First-principles data

## ordered LiMg0.5Cd0.5Bi [P-4m2]
r2SCAN meta-GGA results
bulk elastic modulus: 36 GPa

## TaTcIrAl [P-43m]
PET-MAD-S 1.6 (machine-learned potential) results
bulk elastic modulus: 215 GPa

## GaBP2 [P3m1]
SevenNet-l3i5 (machine-learned potential) results
bulk elastic modulus: 94 GPa

## ordered Cs1.5K0.5AgSb [Pm]
DFT (PBEsol) results
bulk elastic modulus: 16 GPa